According to PBE0-D3(BJ)//ωB97X-D3(BJ), the gas-phase dissociation Ta(iPr)F4 → Ta(iPr)F3 + F (remark: not checked against measurements) has a dissociation energy at 0 K of 5.93 eV.